{"formula": "regular silicon-silicon bond near the interface of SiO2 with (001) silicon (structural model 2)", "case": "1.9 Å into the Si from interface 1, total charge 0, reaction: Si-Si + NH3 → Si-NH2 + H-Si", "xc": "hybrid DFT (HSE06)", "remark": "one path at one site in one model; an end point may not be fully relaxed; the path dips below its start; not checked against measurements", "reaction energy (final less initial state) [eV]": -0.12}
{"formula": "oxygen vacancy near the HfSiO4/Si(001) interface", "case": "2.7 Å into the amorphous HfSiO4 from interface 1, the upper (001) face of Si against HfSiO4, total charge 0, reaction: the O vacancy + H2 → 2 H on its cations", "xc": "HISS", "remark": "one path at one site in one model; an end point may not be fully relaxed; the path dips below its end; the end differs between HSE06 and r2SCAN; not checked against measurements", "reaction energy (final less initial state) [eV]": -0.93}
{"formula": "an N dangling bond (backed by two Si) near the interface of Si3N4 on the polar faces of Al0.25Ga0.75N", "case": "2.4 Å into the amorphous Si3N4 from interface 2, the N face, (000-1), of Al0.25Ga0.75N against Si3N4, total charge 0, reaction: N-H + H′2 → N-H′ + HH′", "xc": "RPBE", "remark": "one path at one site in one model; an end point may not be fully relaxed; the path dips below its end; not checked against measurements", "reaction energy (final less initial state) [eV]": 0.00}
{"formula": "a Ga dangling bond (backed by three N) near the interface of SiO2 on the polar faces of Al0.25Ga0.75N", "case": "0.6 Å into the Al0.25Ga0.75N from interface 1, the metal face, (0001), of Al0.25Ga0.75N against SiO2, total charge 0, reaction: among the atoms of Ga-H + H2O, a step that breaks Ga-H and O-H and forms Ga-O and H-H", "xc": "hybrid DFT (HSE06)", "remark": "one path at one site in one model; not checked against measurements", "reaction energy (final less initial state) [eV]": 1.09}